DFT results

H_i point defect near the interface of a-Al₂O₃ on a-InGa₃Zn₂O₈, 2.6 Å from interface 1 in a-Al₂O₃, bonded to 1 O for q = +1 and to 1 Al for q = -1 | DFT (r2SCAN) (remark: one site in one model; shallow levels aren't counted) | stable charge across the gap of amorphous InGa3Zn2O8 1 e
H_i point defect near the interface of a-HfO₂ on a-InGa₃Zn₂O₈, 0.9 Å from interface 1 in a-InGa₃Zn₂O₈, bonded to 1 O for q = +1 and to 1 O for q = -1 | TASK (remark: one site in one model; shallow levels aren't counted) | stable charge across the gap of amorphous InGa3Zn2O8 1 e